DFT results

Q: What does r2SCAN give for Au7Al16As [Fm-3m]?
A: The G is 53 GPa and the Young's modulus (Y) is 138 GPa.

Task: estimate the r2SCAN result for Ba3P2Te6 [R-3c].
Answer: theoretical density 4.73 g/cm³, decomposition energy (negative if stable) 140 meV per atom and cohesion energy 3.45 eV atom⁻¹